DFT results

[vdW-DF-cx] Au₃Bi₅Sb (101̄0) surface in P31m, 5.9-Å-thick slab (remark: doubtful: it includes the strain energy of another functional's geometry): surface energy per unit area = 0.70 J/m2
[EAM (force field)] CuAl₄ (101̄1) surface in R3̄m, 7.3-Å-thick slab: surface energy per unit area = 1.13 J/m2
[r2SCAN+rVV10] Cs₄RbCuSb₂ (101̄0) surface in R3̄m, 9.1-Å-thick slab: surface energy per unit area = 0.34 J/m2
[LDA] CsAlTe2 in I4/mcm, (100) surface, 13.5 Å film (remark: doubtful: it includes the strain energy of another functional's geometry): surface energy per unit area = 0.23 J/m2
[PET-OMat-S (machine-learned potential)] BaPtGa (001) surface in P2₁3, 3.4-Å-thick slab: surface energy per unit area = 0.67 J/m2
[rMS-RPBEl] CoCrAs₂ (100) surface in Pmn2₁, 6.9-Å-thick slab (remark: doubtful: it includes the strain energy of another functional's geometry): surface energy per unit area = 1.23 J/m2
[TM] MgPb2SnSe4 in C2/m, (010) surface, 10.4 Å film (remark: doubtful: it includes the strain energy of another functional's geometry): surface energy per unit area = 0.52 J/m2
[optB88-vdW] AuAgSb (110) surface in F4̄3m, 18.2-Å-thick slab (remark: doubtful: it includes the strain energy of another functional's geometry): surface energy per unit area = 0.68 J/m2
[optPBE-vdW] Mn₃Co₂ (001) surface in C2/c, 5.8-Å-thick slab (remark: doubtful: it includes the strain energy of another functional's geometry): surface energy per unit area = 3.14 J/m2
[GGA-PBEsol] PtAu₃ (110) surface in Pmmm, 9.3-Å-thick slab: surface energy per unit area = 1.19 J/m2
[r²SCAN] TiMo₂ (0001) surface in P3̄m1, 8.3-Å-thick slab: surface energy per unit area = 3.45 J/m2
[MACE-MPA-0 (machine-learned potential)] LaCoBN in P4/nmm, (100) surface, 5.5 Å film: surface energy per unit area = 1.80 J/m2
[r²SCAN] Sc₂SbTe (112̄0) surface in R3m, 6.0-Å-thick slab: surface energy per unit area = 0.83 J/m2
[PET-OMat-S (machine-learned potential)] VMoF₆ (101̄0) surface in R3̄, 4.5-Å-thick slab: surface energy per unit area = 0.55 J/m2
[MACE-MPA-0 (machine-learned potential)] TaNbNi (010) surface in Fddd, 4.2-Å-thick slab: surface energy per unit area = 2.32 J/m2
[HSE] Ti₂V₂C₃ (010) surface in C2/m, 7.5-Å-thick slab (remark: doubtful: it includes the strain energy of another functional's geometry): surface energy per unit area = 3.60 J/m2
[r²SCAN] Cs4PtO4 in C2/m, (010) surface, 9.9 Å film: surface energy per unit area = 0.48 J/m2
[GGA-PBEsol] InAl₃As₂Sb₂ (112̄0) surface in R3m, 10.6-Å-thick slab: surface energy per unit area = 0.60 J/m2
[HSE] bismuth sulfide (0001) surface in R3̄c, 12.4-Å-thick slab: surface energy per unit area = 0.30 J/m2
[PET-OMat-S (machine-learned potential)] MnCo₃Ga₄ (110) surface in P4/mmm, 7.9-Å-thick slab: surface energy per unit area = 1.39 J/m2
[GGA-PBEsol] Sc₃Se₂S₂ (001) surface in C2/m, 6.4-Å-thick slab: surface energy per unit area = 0.50 J/m2
[TM] ScZr₂N₃ (101̄0) surface in P3̄m1, 8.3-Å-thick slab (remark: doubtful: it includes the strain energy of another functional's geometry): surface energy per unit area = 3.38 J/m2
[SevenNet-0 (machine-learned potential)] AgAl4 in I4/mmm, (101) surface, 11.4 Å film: surface energy per unit area = 0.63 J/m2
[HISS] Ti₆C₂N (100) surface in P4₂/mnm, 7.4-Å-thick slab (remark: doubtful: it includes the strain energy of another functional's geometry): surface energy per unit area = 3.02 J/m2
[GAM] AuAg₅ (101̄0) surface in P6̄2m, 17.1-Å-thick slab (remark: doubtful: it includes the strain energy of another functional's geometry): surface energy per unit area = 0.69 J/m2
[GGA-PBEsol] SrPtGa in P-6m2, (11-20) surface, 6.5 Å film: surface energy per unit area = 1.03 J/m2
[HSE] CaNi2In2 in I4/mmm, (100) surface, 8.6 Å film (remark: doubtful: it includes the strain energy of another functional's geometry): surface energy per unit area = 0.92 J/m2
[MACE-MPA-0 (machine-learned potential)] La2AgSi3 in P-6m2, (11-20) surface, 8.4 Å film: surface energy per unit area = 0.93 J/m2
[PET-OMat-S (machine-learned potential)] Pt₈Al (100) surface in I4/mmm, 8.3-Å-thick slab: surface energy per unit area = 1.95 J/m2
[r²SCAN] Co2Pt3Cu in P4/mmm, (101) surface, 7.8 Å film: surface energy per unit area = 2.08 J/m2
[BEEF-vdW] ScZnIn in P63mc, (11-20) surface, 8.9 Å film (remark: doubtful: it includes the strain energy of another functional's geometry): surface energy per unit area = 1.12 J/m2
[HSE] AuCu4 in I4/mmm, (110) surface, 3.8 Å film (remark: doubtful: it includes the strain energy of another functional's geometry): surface energy per unit area = 1.23 J/m2; vs lab value: Cu0.8Au0.2 (alloy): mean surface energy = 1.16 J/m² (1123 K)